Relaxed structures from a DFT study of Sn on Si's site at the C core of the Lomer edge dislocation in SiC (F-43m)

They can include metastable forms and reference structures, such as a clean host or a free molecule. Learned potentials proposed many of the starting structures, and made any amorphous part.

The defect in the dipole's cell (C280Si279Sn, charge -2), relaxed in r2SCAN:
560
Lattice="15.3561 -15.482 -1.5404 15.3562 15.482 1.5401 0 0 12.3218" pbc="T T T"
Si 15.354 -13.817 0
C 16.996 -12.721 0.001
C 13.985 -12.633 0.001
Si 15.762 -9.39 0.001
Si 18.838 -9.441 0.001
Si 12.754 -9.308 0
Si 9.731 -9.21 0
C 20.437 -8.355 0.001
C 14.29 -8.256 0
C 17.324 -8.302 0.001
C 8.187 -8.198 0
C 11.274 -8.208 0
Si 6.648 -5.162 0
Si 9.728 -5.162 0
Si 12.74 -5.07 0
Si 15.739 -4.987 0.001
Si 18.825 -4.952 0.001
Si 21.963 -4.891 0
Si 25.115 -4.89 0
C 8.188 -4.178 0
C 5.177 -4.06 0
C 11.198 -4.06 0
C 14.168 -3.907 0
C 17.219 -3.861 0
C 20.339 -3.795 0
C 26.746 -3.796 -0.001
C 23.537 -3.701 0
Si 7.04 -1.04 0
Si 9.339 -1.038 0
Si 4.18 -0.677 0
Si 12.201 -0.676 0
Si 1.127 -0.583 0
Si 15.248 -0.585 0
Si 18.342 -0.522 0.001
Si 28.727 -0.514 0.001
Si 21.511 -0.379 -0.005
Si 25.501 -0.427 -0.036
C 15.073 -14.902 1.54
Si 17.139 -11.627 1.542
Si 14.098 -11.549 1.546
C 18.769 -10.56 1.542
C 15.682 -10.48 1.544
Si 8.187 -7.185 1.54
Si 11.276 -7.186 1.541
Si 14.296 -7.189 1.543
Si 17.333 -7.188 1.542
Si 20.438 -7.202 1.542
Si 23.542 -7.207 1.54
C 6.639 -6.178 1.54
C 9.735 -6.178 1.54
C 12.781 -6.118 1.541
C 15.794 -6.08 1.542
C 18.871 -6.076 1.542
C 21.988 -6.041 1.541
Si 8.188 -3.174 1.54
Si 5.25 -3.017 1.54
Si 11.128 -3.015 1.54
Si 14.044 -2.82 1.541
Si 17.096 -2.757 1.541
Si 20.247 -2.668 1.542
Si 26.827 -2.672 1.54
Si 23.523 -2.544 1.541
C 6.771 -2.05 1.54
C 9.604 -2.05 1.54
C 3.929 -1.759 1.541
C 12.448 -1.759 1.54
C 15.467 -1.672 1.54
C 18.558 -1.615 1.541
C 28.522 -1.61 1.54
C 21.76 -1.483 1.541
C 25.298 -1.493 1.54
Si 6.245 1.436 1.541
Si 10.143 1.434 1.539
Si 3.066 1.599 1.541
Si 13.323 1.598 1.539
Si 16.404 1.662 1.54
Si 19.413 1.757 1.54
Si 27.736 1.789 1.54
Sn 24.952 1.983 1.54
Si 22.228 2.085 1.541
C 8.188 2.407 1.54
C 4.791 2.654 1.542
C 11.593 2.655 1.538
C 14.755 2.759 1.539
C 17.8 2.832 1.54
C 20.675 3.046 1.541
C 26.593 3.181 1.54
C 23.461 3.373 1.541
Si 6.626 5.943 1.541
Si 9.751 5.941 1.54
Si 12.897 6.037 1.539
Si 15.976 6.083 1.54
Si 18.986 6.162 1.541
Si 21.997 6.272 1.541
C 8.188 7.108 1.54
C 11.297 7.127 1.539
C 14.413 7.177 1.539
C 17.449 7.219 1.54
C 20.456 7.275 1.541
Si 18.993 10.41 1.54
Si 12.906 10.527 1.54
Si 15.994 10.493 1.54
C 14.513 11.623 1.54
C 17.564 11.576 1.54
C 12.711 -10.343 1.559
Si 15.317 -13.817 3.08
C 16.973 -12.723 3.081
C 13.92 -12.646 3.08
Si 15.759 -9.39 3.084
Si 18.836 -9.442 3.083
Si 12.754 -9.302 3.092
Si 9.729 -9.205 3.082
C 20.436 -8.355 3.082
C 14.29 -8.253 3.088
C 17.322 -8.302 3.083
C 8.186 -8.194 3.082
C 11.273 -8.205 3.083
Si 6.648 -5.162 3.08
Si 9.728 -5.161 3.08
Si 12.739 -5.07 3.081
Si 15.739 -4.987 3.083
Si 18.824 -4.952 3.083
Si 21.963 -4.891 3.082
Si 25.115 -4.89 3.08
C 8.187 -4.178 3.08
C 5.177 -4.059 3.081
C 11.198 -4.059 3.08
C 14.167 -3.907 3.081
C 17.219 -3.86 3.082
C 20.339 -3.796 3.082
C 26.746 -3.796 3.081
C 23.537 -3.701 3.082
Si 7.04 -1.04 3.08
Si 9.339 -1.038 3.08
Si 4.18 -0.677 3.081
Si 12.201 -0.676 3.08
Si 1.127 -0.583 3.081
Si 15.248 -0.584 3.081
Si 18.342 -0.522 3.081
Si 28.726 -0.514 3.08
Si 21.511 -0.379 3.087
Si 25.502 -0.426 3.117
C 5.9 0.376 3.081
C 10.479 0.376 3.079
C 2.803 0.515 3.082
C 13.575 0.516 3.079
C 16.657 0.577 3.08
C 19.739 0.674 3.08
C 27.33 0.69 3.077
C 22.677 1.052 3.105
Si 8.189 3.58 3.08
Si 4.916 3.763 3.082
Si 11.465 3.762 3.079
Si 14.601 3.85 3.079
Si 17.647 3.917 3.08
Si 20.599 4.099 3.082
Si 26.519 4.14 3.101
Si 23.533 4.295 3.087
C 6.599 4.781 3.081
C 9.777 4.78 3.079
C 12.967 4.922 3.079
C 16.06 4.994 3.08
C 19.045 5.109 3.081
C 22.002 5.278 3.09
C 25.078 5.269 3.083
Si 11.292 8.278 3.08
Si 14.401 8.288 3.08
Si 17.439 8.286 3.08
Si 20.454 8.295 3.081
C 9.741 9.442 3.08
C 12.861 9.405 3.08
C 15.94 9.401 3.08
C 18.95 9.365 3.081
Si 14.631 12.725 3.08
Si 17.688 12.661 3.081
C 16.265 13.813 3.081
C 24.274 0.938 3.244
C 15.067 -14.904 4.621
Si 14.077 -11.561 4.622
Si 17.127 -11.63 4.622
C 18.762 -10.562 4.622
C 15.667 -10.487 4.622
C 12.677 -10.373 4.621
Si 8.187 -7.182 4.622
Si 11.274 -7.183 4.622
Si 14.295 -7.187 4.625
Si 17.331 -7.188 4.623
Si 20.437 -7.202 4.622
Si 23.542 -7.208 4.621
C 6.638 -6.176 4.622
C 9.734 -6.175 4.622
C 12.78 -6.116 4.622
C 15.794 -6.078 4.624
C 18.871 -6.077 4.623
C 21.988 -6.042 4.622
Si 8.189 -3.174 4.62
Si 5.25 -3.016 4.621
Si 11.128 -3.014 4.62
Si 14.045 -2.819 4.621
Si 17.099 -2.755 4.622
Si 20.252 -2.669 4.624
Si 26.836 -2.685 4.63
Si 23.534 -2.549 4.626
C 6.771 -2.05 4.621
C 9.604 -2.049 4.62
C 3.929 -1.759 4.621
C 12.448 -1.759 4.62
C 15.469 -1.671 4.621
C 18.563 -1.614 4.622
C 28.525 -1.612 4.62
C 21.77 -1.488 4.624
C 25.323 -1.521 4.645
Si 6.239 1.436 4.621
Si 10.143 1.434 4.62
Si 3.052 1.599 4.622
Si 13.325 1.598 4.62
Si 16.409 1.662 4.621
Si 19.424 1.758 4.621
Si 27.65 1.762 4.621
Si 22.236 2.083 4.63
C 8.186 2.408 4.62
C 4.783 2.654 4.622
C 11.594 2.655 4.619
C 14.759 2.759 4.619
C 17.807 2.832 4.62
C 26.377 3.044 4.616
C 20.689 3.05 4.625
C 23.536 3.315 4.622
Si 6.625 5.943 4.622
Si 9.751 5.941 4.62
Si 12.897 6.037 4.619
Si 15.976 6.083 4.62
Si 18.986 6.163 4.622
Si 21.994 6.28 4.625
C 8.188 7.107 4.621
C 11.296 7.127 4.62
C 14.413 7.177 4.62
C 17.449 7.219 4.621
C 20.453 7.279 4.624
Si 18.993 10.411 4.621
Si 12.906 10.527 4.62
Si 15.994 10.493 4.62
C 14.513 11.623 4.62
C 17.564 11.577 4.621
Si 24.816 2.067 4.66
Si 15.315 -13.819 6.161
C 16.97 -12.724 6.162
C 13.917 -12.65 6.162
Si 15.752 -9.395 6.162
Si 18.833 -9.443 6.162
Si 12.739 -9.318 6.161
Si 9.727 -9.208 6.161
C 20.433 -8.356 6.162
C 14.279 -8.263 6.161
C 17.317 -8.305 6.162
C 8.185 -8.195 6.161
C 11.269 -8.207 6.161
Si 6.648 -5.16 6.161
Si 9.727 -5.159 6.161
Si 12.739 -5.067 6.161
Si 15.74 -4.984 6.162
Si 18.826 -4.952 6.163
Si 21.965 -4.892 6.163
Si 25.117 -4.893 6.162
C 8.187 -4.176 6.161
C 5.176 -4.058 6.162
C 11.198 -4.057 6.161
C 14.168 -3.905 6.161
C 17.221 -3.859 6.162
C 20.341 -3.796 6.163
C 26.752 -3.805 6.166
C 23.54 -3.704 6.164
Si 7.039 -1.039 6.161
Si 9.34 -1.038 6.161
Si 4.178 -0.676 6.162
Si 12.203 -0.676 6.161
Si 1.124 -0.582 6.161
Si 15.254 -0.584 6.161
Si 18.355 -0.521 6.162
Si 28.731 -0.517 6.161
Si 21.548 -0.375 6.163
Si 25.534 -0.378 6.169
C 5.897 0.375 6.162
C 10.48 0.376 6.16
C 2.799 0.515 6.162
C 13.579 0.516 6.159
C 16.664 0.577 6.16
C 19.758 0.674 6.16
C 27.328 0.675 6.161
C 22.722 1.064 6.167
C 24.363 1.061 6.189
Si 8.188 3.579 6.161
Si 4.911 3.762 6.162
Si 11.466 3.762 6.159
Si 14.603 3.85 6.16
Si 17.65 3.916 6.161
Si 20.6 4.099 6.163
Si 26.476 4.1 6.16
Si 23.538 4.286 6.161
C 6.596 4.781 6.162
C 9.776 4.78 6.16
C 12.968 4.921 6.159
C 16.062 4.994 6.16
C 19.047 5.109 6.162
C 22.008 5.27 6.162
C 25.071 5.269 6.161
Si 11.292 8.277 6.16
Si 14.401 8.288 6.16
Si 17.438 8.287 6.161
Si 20.453 8.298 6.163
C 9.741 9.442 6.161
C 12.862 9.404 6.16
C 15.94 9.401 6.16
C 18.949 9.366 6.162
Si 14.633 12.725 6.16
Si 17.689 12.662 6.161
C 16.266 13.813 6.161
C 15.067 -14.904 7.703
Si 14.077 -11.561 7.702
Si 17.127 -11.63 7.702
C 18.762 -10.562 7.703
C 15.667 -10.487 7.702
C 12.677 -10.373 7.701
Si 8.187 -7.182 7.701
Si 11.274 -7.183 7.7
Si 14.295 -7.187 7.698
Si 17.331 -7.189 7.701
Si 20.437 -7.203 7.702
Si 23.542 -7.209 7.701
C 6.639 -6.176 7.701
C 9.734 -6.175 7.701
C 12.78 -6.116 7.7
C 15.794 -6.079 7.7
C 18.871 -6.077 7.702
C 21.988 -6.043 7.702
Si 8.189 -3.174 7.702
Si 5.25 -3.016 7.702
Si 11.128 -3.014 7.701
Si 14.046 -2.818 7.702
Si 17.101 -2.755 7.702
Si 20.255 -2.667 7.703
Si 26.832 -2.675 7.701
Si 23.538 -2.543 7.702
C 6.771 -2.05 7.702
C 9.604 -2.049 7.701
C 3.929 -1.758 7.702
C 12.449 -1.759 7.701
C 15.471 -1.671 7.701
C 18.566 -1.613 7.702
C 28.526 -1.612 7.701
C 21.776 -1.486 7.702
C 25.317 -1.492 7.701
Si 6.238 1.436 7.702
Si 10.144 1.434 7.7
Si 3.05 1.599 7.702
Si 13.327 1.598 7.7
Si 16.413 1.662 7.701
Si 19.431 1.757 7.701
Si 27.649 1.759 7.702
Si 22.25 2.083 7.702
Si 24.83 2.083 7.701
C 8.186 2.408 7.701
C 4.781 2.654 7.702
C 11.595 2.655 7.699
C 14.761 2.759 7.7
C 17.812 2.831 7.7
C 20.697 3.048 7.702
C 26.385 3.049 7.701
C 23.541 3.322 7.702
Si 6.623 5.942 7.702
Si 9.75 5.94 7.7
Si 12.898 6.036 7.699
Si 15.977 6.083 7.7
Si 18.986 6.163 7.701
Si 21.998 6.275 7.702
C 8.187 7.106 7.701
C 11.297 7.126 7.7
C 14.414 7.176 7.699
C 17.449 7.219 7.701
C 20.456 7.276 7.702
Si 18.992 10.412 7.702
Si 12.909 10.523 7.703
Si 15.995 10.493 7.701
C 14.514 11.622 7.701
C 17.564 11.577 7.702
Si 15.317 -13.817 9.243
C 16.973 -12.723 9.243
C 13.92 -12.646 9.243
Si 15.759 -9.39 9.239
Si 18.836 -9.442 9.242
Si 12.754 -9.302 9.231
Si 9.729 -9.205 9.24
C 20.436 -8.356 9.242
C 14.29 -8.253 9.235
C 17.322 -8.302 9.241
C 8.186 -8.194 9.24
C 11.273 -8.205 9.239
Si 6.648 -5.162 9.242
Si 9.728 -5.161 9.242
Si 12.74 -5.069 9.241
Si 15.74 -4.987 9.241
Si 18.825 -4.952 9.242
Si 21.965 -4.892 9.241
Si 25.117 -4.893 9.24
C 8.188 -4.178 9.242
C 5.177 -4.059 9.242
C 11.198 -4.059 9.241
C 14.168 -3.907 9.241
C 17.22 -3.86 9.241
C 20.341 -3.796 9.241
C 26.752 -3.805 9.236
C 23.54 -3.704 9.239
Si 7.04 -1.039 9.242
Si 9.34 -1.037 9.241
Si 4.178 -0.676 9.242
Si 12.203 -0.676 9.241
Si 1.124 -0.582 9.242
Si 15.254 -0.584 9.242
Si 18.355 -0.521 9.242
Si 28.73 -0.517 9.242
Si 21.548 -0.375 9.241
Si 25.534 -0.378 9.234
C 5.897 0.376 9.242
C 10.481 0.376 9.24
C 2.799 0.515 9.243
C 13.579 0.516 9.24
C 16.664 0.577 9.241
C 19.758 0.674 9.242
C 27.328 0.675 9.242
C 22.722 1.064 9.237
C 24.363 1.061 9.214
Si 8.188 3.579 9.241
Si 4.911 3.762 9.243
Si 11.466 3.762 9.24
Si 14.603 3.85 9.24
Si 17.65 3.916 9.241
Si 20.6 4.099 9.241
Si 26.476 4.099 9.243
Si 23.538 4.286 9.243
C 6.596 4.781 9.242
C 9.776 4.78 9.24
C 12.968 4.921 9.239
C 16.062 4.994 9.24
C 19.047 5.109 9.241
C 22.008 5.27 9.241
C 25.071 5.269 9.242
Si 11.293 8.276 9.241
Si 14.403 8.286 9.24
Si 17.439 8.286 9.241
Si 20.454 8.297 9.24
C 9.742 9.439 9.241
C 12.865 9.4 9.241
C 15.94 9.4 9.241
C 18.95 9.366 9.241
Si 14.633 12.724 9.241
Si 17.688 12.662 9.242
C 16.265 13.813 9.242
Si 24.816 2.067 10.742
C 15.073 -14.902 10.784
Si 17.138 -11.627 10.782
Si 14.098 -11.549 10.777
C 18.769 -10.56 10.783
C 15.682 -10.48 10.78
C 12.711 -10.343 10.764
Si 8.187 -7.185 10.782
Si 11.276 -7.186 10.781
Si 14.296 -7.189 10.78
Si 17.333 -7.188 10.782
Si 20.438 -7.202 10.782
Si 23.543 -7.208 10.781
C 6.639 -6.178 10.782
C 9.735 -6.178 10.782
C 12.781 -6.118 10.781
C 15.795 -6.08 10.781
C 18.872 -6.077 10.782
C 21.989 -6.041 10.782
Si 8.189 -3.174 10.782
Si 5.25 -3.016 10.782
Si 11.128 -3.015 10.782
Si 14.045 -2.82 10.782
Si 17.098 -2.756 10.782
Si 20.252 -2.669 10.781
Si 26.836 -2.685 10.772
Si 23.534 -2.549 10.777
C 6.772 -2.05 10.782
C 9.604 -2.05 10.781
C 3.93 -1.759 10.782
C 12.449 -1.759 10.781
C 15.469 -1.672 10.782
C 18.563 -1.615 10.782
C 28.525 -1.612 10.782
C 21.77 -1.489 10.779
C 25.323 -1.521 10.758
Si 6.239 1.436 10.782
Si 10.144 1.434 10.781
Si 3.052 1.599 10.783
Si 13.325 1.598 10.78
Si 16.409 1.662 10.781
Si 19.424 1.758 10.782
Si 27.65 1.762 10.782
Si 22.236 2.083 10.774
C 8.186 2.408 10.781
C 4.783 2.654 10.783
C 11.595 2.655 10.779
C 14.759 2.759 10.78
C 17.807 2.832 10.781
C 26.377 3.044 10.787
C 20.689 3.05 10.779
C 23.536 3.315 10.782
Si 6.625 5.942 10.782
Si 9.751 5.94 10.781
Si 12.898 6.036 10.78
Si 15.976 6.083 10.781
Si 18.986 6.163 10.781
Si 21.994 6.279 10.778
C 8.188 7.107 10.782
C 11.297 7.126 10.781
C 14.414 7.177 10.781
C 17.449 7.219 10.781
C 20.454 7.279 10.779
Si 18.993 10.411 10.782
Si 12.909 10.523 10.779
Si 15.995 10.492 10.781
C 14.514 11.622 10.782
C 17.565 11.576 10.782
C 24.274 0.938 12.159
C 5.9 0.376 12.323
C 10.479 0.376 12.321
C 2.803 0.515 12.323
C 13.575 0.516 12.32
C 16.657 0.577 12.321
C 19.739 0.674 12.322
C 27.33 0.69 12.327
C 22.677 1.052 12.299
Si 8.189 3.58 12.322
Si 4.916 3.763 12.323
Si 11.465 3.762 12.32
Si 14.601 3.85 12.32
Si 17.647 3.916 12.321
Si 20.599 4.099 12.321
Si 26.519 4.14 12.301
Si 23.533 4.295 12.316
C 6.599 4.781 12.322
C 9.777 4.78 12.321
C 12.967 4.922 12.32
C 16.06 4.994 12.321
C 19.046 5.109 12.321
C 22.002 5.278 12.313
C 25.078 5.269 12.32
Si 11.293 8.277 12.321
Si 14.401 8.288 12.321
Si 17.439 8.286 12.322
Si 20.455 8.295 12.322
C 9.742 9.442 12.322
C 12.862 9.404 12.321
C 15.94 9.401 12.322
C 18.95 9.365 12.322
Si 14.633 12.725 12.322
Si 17.689 12.661 12.322
C 16.266 13.812 12.322
